1. anatase TiO2 in I41/amd, N on O's site next to N on O's site, charge +1, spin 1/2, about Cs symmetry, nucleus: Ti with 4 O at 1.84 to 1.93 Å and 2 N at 1.90 to 2.23 Å, 2.23 Å from the atom with the most spin: DFT-HSE06 (remark: hardly checked against measurements for such a metal; this charge is never the stable one; much of the isotropic part may be the PAW potential's error; the orbital term is left out, and may be large) isotropic HFCC of titanium-47 2.77 MHz